DFT (LDA) predicts that ordered Ti2Sn0.5Si0.5C (P-6m2, no. 187) (-1% strain applied along the [11-20] axis) has a calculated bandgap energy of 0.00 eV.

HSE06+D3(BJ) predicts that Se (P-1) (at 1 GPa) has a calculated bandgap energy of 1.59 eV. In experiments on Se (hexagonal, P3121) at ambient pressure, the band gap is 1.74 eV (300 K).

PBE0 predicts that C6H10Br2N2Pt (P21/c) (at 4 GPa) has a calculated bandgap energy of 4.30 eV.

hybrid DFT (HSE06) predicts that Ba3HfMn2O9 (P-3m1) has a calculated bandgap energy of 2.76 eV.

rVV10 predicts that CSe2 (P42/mnm, no. 136) (at 6 GPa) has a calculated bandgap energy of 0.77 eV.

HSE12 gives Cu2Cr3VS8 (R-3m, no. 166) a calculated bandgap energy of 0.00 eV.

hybrid DFT (HSE06) gives InGa2BAs4 (P-4m2, no. 115) a calculated bandgap energy of 0.95 eV.

DD-RSH-CAM gives Ag2MgSiO4 (I-4, no. 82) (at 2 GPa) a calculated bandgap energy of 3.77 eV.

DFT (PBEsol) predicts that Co2Ga3 (P-3m1, no. 164) has a calculated bandgap energy of 0.00 eV.

HISS gives Zn3BeN2O (P4/mmm) (remark: doubtful) a calculated bandgap energy of 0.67 eV.

r2SCANh gives ordered RuSi0.75Ge0.25 (R3, no. 146) a calculated bandgap energy of 0.62 eV.

PBE0 gives ordered PbZnSe1.5Te0.5 (C2, no. 5) a calculated bandgap energy of 1.95 eV.

DSH predicts that ordered Sc0.625Ga0.375N (Cmmm, no. 65) has a calculated bandgap energy of 2.00 eV.

DFT (r2SCAN) predicts that ordered W0.25Mo0.75 (P2/m, no. 10) (+0.75% strain applied along the [001] axis) has a calculated bandgap energy of 0.00 eV.

DFT (r2SCAN) gives Ti6Ga2O (Fm-3m, no. 225) (remark: doubtful: the gap is so narrow that the bands may be crossed or inverted) a calculated bandgap energy of 0.13 eV.

HSEsol gives ordered Mg2PdGa0.5Al0.5 (P-6m2, no. 187) a calculated bandgap energy of 0.00 eV.